| Formula | Case | Method | Remark | Elastic tensor component C44 [GPa] | Elastic tensor component C55 [GPa] | Elastic tensor component C66 [GPa] |
|---|---|---|---|---|---|---|
| Pca2₁ Hf0.75Zr0.25O2 with 3.12% Mg on cation sites, compensated by vacancies on 1.56% of O sites | fully relaxed (zero stress), one Hf23Zr8MgO63 SQS realization, single ferroelectric domain, Voigt axes 1 ∥ long lattice vector and 3 ∥ P counted from fluorite | HSE06 | not checked against measurements | 90 | 80 | 121 |
| ZrO2:Sn (Pca2₁, Sn on 6.25% of cation sites) | (111)-oriented film, ε = 0% (biaxial), one Zr30Sn2O64 special quasirandom structure, monodomain, x1 along the long cell axis, x3 along P referenced to fluorite | r²SCAN+rVV10 | not checked against measurements | 87 | 82 | 123 |